Calculated properties

- trigonal ordered Mg0.5Zn0.5WN2 (P-3m1): r2SCAN shifted to the HSE06 gap RI at 589 nm (polarization ⊥ c) 3.67, c-axis refractive index at 589 nm 2.92
- monoclinic La6BiAs2Te3 (C2/m): r2SCAN+rVV10 normalized first moment of the occupied Te 5s projected density of states about E_F -11.97 eV, tellurium 5p occupation number per atom 4.4, normalized first moment of the occupied Te 5p projected density of states about E_F -3.71 eV